Computed values

MgHgSe2 in I-42d by HSE -> theoretical Eg^dir 1.69 eV
SnAlCuSe4 in I-4, no. 82 by HSE -> theoretical Eg^dir 1.63 eV, theoretical band-gap energy (incl. SOC) 1.56 eV; vs experiment: SnAlCuSe4 (tetragonal): band gap 1.9 eV
Sn3Rb2O7 in Pnma, no. 62 by HSE -> theoretical Eg^dir 3.41 eV, theoretical band-gap energy (incl. SOC) 3.41 eV
inverse spinel dizinc stannate in Imma, no. 74 by HSE -> theoretical Eg^dir 2.86 eV, density ρ 6.39 g cm⁻³, energy relative to competing phases 19 meV/atom; vs experiment: Zn2SnO4 (spinel, Fd-3m): density 6.393 g/cm³ (X-ray density)